DFT results

When gaseous SCl (name: sulfur monochloride) is calculated with binary-encounter-Bethe (BEB) theory on Hartree-Fock orbitals with an ωB97M-V threshold, the peak total electron-impact ionization cross section is 6.55 Å².
We ran PBEsol on HSE06 geometries on a boron–chromium defect pair (B_Si–Cr_i) in diamond cubic silicon (charge 0, spin 5/2, about C3v symmetry, nucleus: Cr with 1 B at 2.25 Å and 9 Si at 2.47 to 2.79 Å, part of the defect and with the most spin) (remark: transition-metal guests' couplings missed their lab check; the orbital term is left out, and may be large) and found that its isotropic ⁵³Cr hyperfine coupling a is 12.7 MHz and its axial ⁵³Cr hyperfine coupling b (A∥ = a + 2b) is 0.33 MHz.
When the reaction N-[C3H7Cl2Si]* + HfCp(NMe2)3 → N-Hf(C5H5)(NMe2)2* + [C3H7Cl2Si]NMe2 (HfCp(NMe2)3 = (cyclopentadienyl)tris(dimethylamido)hafnium) at a full inhibitor layer of trichloro(propyl)silane (bound by Si(nPr)Cl3 + H* → SiC3H7Cl2* + HCl; 2.6 per nm²), less one molecule per cell, on a-Si3N4 slab terminated by NH2 (4.3 nm⁻²) and NH (4.3 nm⁻²) (cell footprint 1.16 nm², gas pressure set to 10 Pa) is calculated with transition-state theory on r²SCAN+rVV10 (remark: not checked against measurements; from a constrained structure, not a true saddle; its edge-sharing tetrahedra may be unusually reactive; one patch of a glass that a learned potential made; the slab has a lower form; with estimated vibrations), the log10 of the prefactor of the reaction from the adsorbed state in s⁻¹ (250 °C) is 8.4 and the log10 of the rate constant of the reaction from the adsorbed state in s⁻¹ (250 °C) is -28.4.
We ran ωB97M-V/SMD//B3LYP-D4 on the aqueous cleavage of the Si-N bond of Si(OH)3-N(SiH3)2 (a cluster model of silicon nitride) by NH2OH (by its O) (3 additional explicit water molecules, 1 M etchant, associative mechanism) (remark: this method missed its lab check; ωB97M-V's Si-N barriers are far below those from measured etch rates) and found that its gas-phase electronic part of the Gibbs energy barrier at 25 °C is 1.0 kJ/mol, its continuum solvation part of the Gibbs energy barrier at 25 °C is 18.2 kJ/mol, its zero-point part of the Gibbs energy barrier at 25 °C is 4.3 kJ/mol, its thermal enthalpy part of the Gibbs energy barrier at 25 °C is -3.9 kJ/mol and its entropic (-TΔS) part of the Gibbs energy barrier at 25 °C is 63.4 kJ/mol.
When interstitial O in cubic BAs in F-43m (neutral, 1e20 defects/cm³) is calculated with r²SCAN + T-matrix and Boltzmann transport (remark: this method missed its lab check; rough, as an atom is too loosely held to be harmonic), the mean phonon-defect scattering rate (1.5 THz) is 14 ns⁻¹, the mean phonon-defect scattering rate (2 THz) is 0.65 ns⁻¹, the mean phonon-defect scattering rate (3 THz) is 2.4 ns⁻¹, the mean phonon-defect scattering rate (4 THz) is 21 ns⁻¹, the mean phonon-defect scattering rate (6 THz) is 41 ns⁻¹ and the mean phonon-defect scattering rate (8 THz) is 36 ns⁻¹.
We ran r²SCAN+rVV10//rev-vdW-DF2 on SiBr3CH3 adsorbed on the (110) facet of tetragonal-phase MoSi2 terminated by molybdenum and silicon (remark: the same calculation in rev-vdW-DF2 missed its lab check on binding energies) and found that its harmonic free energy of adsorption at 10 Pa (200 °C) is -0.85 eV, its harmonic free energy of adsorption at 10 Pa (300 °C) is -0.59 eV and its harmonic free energy of adsorption at 10 Pa (400 °C) is -0.33 eV.
When an In atom (neighbours O at 2.10, 2.10, 2.11, 2.19 and 2.20 Å; nearest metal In at 3.15 Å; 2.34 Å from the defect) at an O vacancy (charge +1; the missing O was bonded to 1 In, 2 Ga and 1 Zn; nearest metals Ga at 1.9 Å, Ga at 2.1 Å, In at 2.3 Å, Zn at 2.5 Å and Ga at 2.9 Å) in low-density a-InGaZnO4 model with ρ = 4.75 g·cm⁻³ is calculated with r2SCAN (remark: not checked against measurements; a learned potential made the glass; this method's Ga and In couplings were 30 to 70% too small in two measured radicals; the isotropic part lacks core polarization; this form is never the stable one in HSE06), the isotropic ¹¹⁵In hyperfine coupling is 192 MHz, the principal ¹¹⁵In hyperfine value (smallest in size) is 187 MHz, the principal ¹¹⁵In hyperfine value (middle in size) is 188 MHz and the principal ¹¹⁵In hyperfine value (largest in size) is 200 MHz.
We ran ωB97X-D3(BJ) on the gas-phase reaction HfCl4 + C6H5OH → Hf(OC6H5)Cl3 + HCl (second reactant: a molecular model of a phenolic hydroxyl; surface modeled: an oxidised carbon mask, or a resist) and found that its Hf-Cl distance (reacting bond in the first reactant) is 2.31 Å, its Hf-Cl Mayer bond order (reacting bond in the first reactant) is 1.17, its Hirshfeld charge on the Hf in the first reactant is 0.66 e, its H-O distance (reacting bond in the second reactant) is 0.96 Å and its H-O Mayer bond order (reacting bond in the second reactant) is 0.96.
We ran PBEsol ΔSCF on r²SCAN+rVV10 geometries on a surface Al atom (bonded to 9 Al, and to In of the adsorbate; 0.1 Å above the adsorbate-free surface's top heavy atom; one of 2 alike) beside reacted InMe3 (split into C2H6In (on Al) and CH3 (on Al)) on bare Al(111) (coverage 0.91 per nm²) (remark: its lab check passed, but had no case like this; other products may be lower) and found that its core-level Al 2p3/2 binding energy (from the Fermi level, calibrated to one measured line) is 72.58 eV and its core-level Al 2p3/2 binding-energy shift (relative to the substrate's own line) is -0.06 eV.
We ran r²SCAN+rVV10 on the reaction O-H* + HfCl4 → O-HfCl3* + HCl at a full inhibitor layer of butanethiol (bound by BuSH + OH* → C4H9S* + H2O; 3.1 per nm²) on amorphous Ta2O5 with 4.7 OH per nm² (1.27 nm² cell) (remark: an unconfirmed saddle; one patch of a glass that a learned potential made; the slab has a lower form) and found that its Bader charge of the reacting O atom at the transition state is -1.24 e, its Bader charge of the reacting H atom at the transition state is 0.45 e, its Bader charge of the reacting Hf atom at the transition state is 2.49 e and its Bader charge of the reacting Cl atom at the transition state is -0.49 e.
When the Si-N bond-breaking reaction in wet etching of silicon nitride by aqueous HF plus H3O⁺ (cluster model Si(OH)3-N(SiH3)2) (with 3 extra water molecules treated explicitly, 1 mol L⁻¹ preassembled etchant, via an associative pathway) is calculated with ωB97M-V/C-PCM//B3LYP-D4 (remark: this method missed its lab check; ωB97M-V's Si-N barriers are far below those from measured etch rates), the Gibbs energy barrier at 25 °C (largest rise from the reactants or any minimum reached first) is 46.1 kJ/mol and the log10 of the Eyring rate per bond in s⁻¹ (25 °C, 1 mol/L of preassociated etchant) is 4.7.
When the gas-phase reaction Al(hfac)I2 → AlI2 + hfac (hfac: hexafluoroacetylacetonate) is calculated with a collision-limit estimate on ωB97M-V//PBE0-D3(BJ) with Lindemann falloff (remark: not checked against measurements), the log10 of an upper bound on the rate constant in s⁻¹ (300 °C, in 100 Pa of N2) is -28.7.
When an inhibitor layer of pyrrole (bound by pyrrole + OH* → C4H4N* + H2O) on amorphous HfO2 surface with an OH density of 6.7 nm⁻² (surface cell area 1.19 nm²) is calculated with rev-vdW-DF2//r²SCAN+rVV10 (remark: r2SCAN+rVV10 missed its lab check on layers' densities and losses; one patch of a glass that a learned potential made; the full layer is unfavourable at 200 °C and 100 Pa), the reaction energy per added molecule (from 2.5 to 3.3 per nm²) is 0.48 eV and the reaction energy per added molecule (from 3.3 to 4.2 per nm²) is 1.18 eV.
We ran PBEsol + Landauer transport on the hcp Ru(0001) / 7.2 O atoms per nm² / CsCl-type RuAl(110) junction (listed bottom to top, 15:8 surface-cell match, strain ≤ 2%, close-packed rows parallel) (remark: the same calculation in r2SCAN missed its lab check on sharp joins of pure metals; an idealized interface; its magnetic state is unsure; a lower structure may exist) and found that its specific resistance of one spin channel alone (spin up) is 3.22 fΩ m² and its specific resistance of one spin channel alone (spin down) is 3.22 fΩ m².
We ran RPBE//PBE0-D3(BJ) on the gas-phase reaction AlH2Br → AlH + HBr (remark: the same calculation in ωB97M-V missed its lab check on main-group barriers; the saddle lies below the separated products) and found that its activation enthalpy at 298 K (one step) is 235.2 kJ/mol.
When CH3 adsorbed on Ir(211) (supercell area of 1.09 nm²) is calculated with RPBE//rev-vdW-DF2, the mean adsorption energy per adsorbate (negative if bound) (10.1 per nm²) is -1.38 eV and the mean adsorption energy per adsorbate (negative if bound) (11.0 per nm²) is -1.23 eV.